Computed values

Within r2SCAN, AgAu<sub>2</sub>In<sub>2</sub> [No. 59] is found to have an average interband ε₂ between 800 and 2500 nm of 33.